Simulation summary

compound, symmetry, functional, remark, hole effective mass (harmonic mean over directions) [m_e]
AlAgCa2Te4, I-42m, PBEsol+D3(BJ), -, 2.062
CuCNO, P63mc, TASK, doubtful, 2.147
YSi2TaS8, I-4m2, r2SCAN meta-GGA, -, 1.011
Sr2Se3, I41md, DFT (PBEsol), doubtful: the gap is so narrow that the bands may be inverted, 0.714